fresnoite-type Rb2V3O8 / r²SCAN+U / mean atoms-in-molecules (AIM) basin volume for Rb 26.7 Å3 / mean atoms-in-molecules (AIM) basin volume for V 7.9 Å3 / mean atoms-in-molecules (AIM) basin volume for O 18.1 Å3
K2MoF5 (C2/c) / r²SCAN+U / mean atoms-in-molecules (AIM) basin volume for K 19.7 Å3 / mean atoms-in-molecules (AIM) basin volume for Mo 13.3 Å3 / mean atoms-in-molecules (AIM) basin volume for F 16.5 Å3
rhombohedral Zr2Te3 (R-3) / r²SCAN+rVV10 / mean atoms-in-molecules (AIM) basin volume for Zr 15.8 Å3 / mean atoms-in-molecules (AIM) basin volume for Te 36.7 Å3
tetragonal W2FeB2 (P4/mbm) / r²SCAN / mean atoms-in-molecules (AIM) basin volume for W 12.9 Å3 / mean atoms-in-molecules (AIM) basin volume for Fe 9.8 Å3 / mean atoms-in-molecules (AIM) basin volume for B 8.5 Å3
orthorhombic Ag5Zn6Ga (Immm) / r²SCAN / mean atoms-in-molecules (AIM) basin volume for Ag 17.7 Å3 / mean atoms-in-molecules (AIM) basin volume for Zn 13.6 Å3 / mean atoms-in-molecules (AIM) basin volume for Ga 16.4 Å3
triclinic Ni3(P2O7)2 (P-1) / r²SCAN+U+rVV10 / mean atoms-in-molecules (AIM) basin volume for Ni 8.9 Å3 / mean atoms-in-molecules (AIM) basin volume for P 2.8 Å3 / mean atoms-in-molecules (AIM) basin volume for O 13.9 Å3
cubic YMgAgAu (F-43m) / r²SCAN / mean atoms-in-molecules (AIM) basin volume for Y 15.2 Å3 / mean atoms-in-molecules (AIM) basin volume for Mg 6.9 Å3 / mean atoms-in-molecules (AIM) basin volume for Ag 27.7 Å3 / mean atoms-in-molecules (AIM) basin volume for Au 33.1 Å3
VMn5Ga2 (I4/mmm) / r²SCAN / mean atoms-in-molecules (AIM) basin volume for V 12.4 Å3 / mean atoms-in-molecules (AIM) basin volume for Mn 13.8 Å3 / mean atoms-in-molecules (AIM) basin volume for Ga 16.7 Å3
La2Au3ZnSi4 (P-4m2) / r²SCAN / mean atoms-in-molecules (AIM) basin volume for La 21.5 Å3 / mean atoms-in-molecules (AIM) basin volume for Au 23.9 Å3 / mean atoms-in-molecules (AIM) basin volume for Zn 15.2 Å3 / mean atoms-in-molecules (AIM) basin volume for Si 16.2 Å3
orthorhombic BiAlS3 (Ama2) / r²SCAN+rVV10 / mean atoms-in-molecules (AIM) basin volume for Bi 22.4 Å3 / mean atoms-in-molecules (AIM) basin volume for Al 5.5 Å3 / mean atoms-in-molecules (AIM) basin volume for S 33.5 Å3
CaZn2F6 (P-31m) / r²SCAN / mean atoms-in-molecules (AIM) basin volume for Ca 12.1 Å3 / mean atoms-in-molecules (AIM) basin volume for Zn 8.5 Å3 / mean atoms-in-molecules (AIM) basin volume for F 14.6 Å3
orthorhombic Ba2PdSn3 (Fmmm) / r²SCAN / mean atoms-in-molecules (AIM) basin volume for Ba 29.9 Å3 / mean atoms-in-molecules (AIM) basin volume for Pd 30.5 Å3 / mean atoms-in-molecules (AIM) basin volume for Sn 36.3 Å3
C3H6Cl9N7OP6 (P-1) / r²SCAN+rVV10 / mean atoms-in-molecules (AIM) basin volume for C 8.0 Å3 / mean atoms-in-molecules (AIM) basin volume for H 6.1 Å3 / mean atoms-in-molecules (AIM) basin volume for P 4.3 Å3 / mean atoms-in-molecules (AIM) basin volume for O 14.5 Å3 / mean atoms-in-molecules (AIM) basin volume for N 17.8 Å3 / mean atoms-in-molecules (AIM) basin volume for Cl 32.1 Å3
AcRuSiH (P4/nmm) / r²SCAN / mean atoms-in-molecules (AIM) basin volume for Ac 24.8 Å3 / mean atoms-in-molecules (AIM) basin volume for Ru 19.9 Å3 / mean atoms-in-molecules (AIM) basin volume for Si 18.8 Å3 / mean atoms-in-molecules (AIM) basin volume for H 10.4 Å3
cubic RbMnF3 / r²SCAN+U / mean atoms-in-molecules (AIM) basin volume for Rb 23.2 Å3 / mean atoms-in-molecules (AIM) basin volume for Mn 9.7 Å3 / mean atoms-in-molecules (AIM) basin volume for F 14.5 Å3
tetragonal CaSc4Ag5 (P4/mmm) / r²SCAN / mean atoms-in-molecules (AIM) basin volume for Ca 15.0 Å3 / mean atoms-in-molecules (AIM) basin volume for Sc 12.2 Å3 / mean atoms-in-molecules (AIM) basin volume for Ag 28.9 Å3
rhombohedral Li4Y3UTe8 (R-3m) / r²SCAN+rVV10 / mean atoms-in-molecules (AIM) basin volume for Li 4.3 Å3 / mean atoms-in-molecules (AIM) basin volume for Y 16.4 Å3 / mean atoms-in-molecules (AIM) basin volume for U 23.6 Å3 / mean atoms-in-molecules (AIM) basin volume for Te 46.3 Å3
monoclinic Mn5SnO12 (C2/m) / r²SCAN+U+rVV10 / mean atoms-in-molecules (AIM) basin volume for Mn 7.0 Å3 / mean atoms-in-molecules (AIM) basin volume for Sn 9.8 Å3 / mean atoms-in-molecules (AIM) basin volume for O 12.5 Å3
orthorhombic NbNiAl (Amm2) / r²SCAN / mean atoms-in-molecules (AIM) basin volume for Nb 16.0 Å3 / mean atoms-in-molecules (AIM) basin volume for Ni 16.7 Å3 / mean atoms-in-molecules (AIM) basin volume for Al 9.6 Å3
orthorhombic Gd2LuSbO7 (Imma) / r²SCAN / mean atoms-in-molecules (AIM) basin volume for Gd 14.7 Å3 / mean atoms-in-molecules (AIM) basin volume for Lu 11.8 Å3 / mean atoms-in-molecules (AIM) basin volume for Sb 8.9 Å3 / mean atoms-in-molecules (AIM) basin volume for O 13.9 Å3
rhombohedral NaCaY(SO4)3 (R3c) / r²SCAN / mean atoms-in-molecules (AIM) basin volume for Na 10.2 Å3 / mean atoms-in-molecules (AIM) basin volume for Ca 11.8 Å3 / mean atoms-in-molecules (AIM) basin volume for Y 12.9 Å3 / mean atoms-in-molecules (AIM) basin volume for S 3.5 Å3 / mean atoms-in-molecules (AIM) basin volume for O 17.9 Å3
cubic La6In2NF (Fm-3m) / r²SCAN+rVV10 / mean atoms-in-molecules (AIM) basin volume for La 26.2 Å3 / mean atoms-in-molecules (AIM) basin volume for In 42.2 Å3 / mean atoms-in-molecules (AIM) basin volume for N 13.4 Å3 / mean atoms-in-molecules (AIM) basin volume for F 11.3 Å3
hexagonal Ni2Nb9S6 (P-62m) / r²SCAN / mean atoms-in-molecules (AIM) basin volume for Ni 15.9 Å3 / mean atoms-in-molecules (AIM) basin volume for Nb 14.8 Å3 / mean atoms-in-molecules (AIM) basin volume for S 22.4 Å3
orthorhombic Ba3Mg4Ge4 (Immm) / r²SCAN / mean atoms-in-molecules (AIM) basin volume for Ba 27.9 Å3 / mean atoms-in-molecules (AIM) basin volume for Mg 8.9 Å3 / mean atoms-in-molecules (AIM) basin volume for Ge 43.1 Å3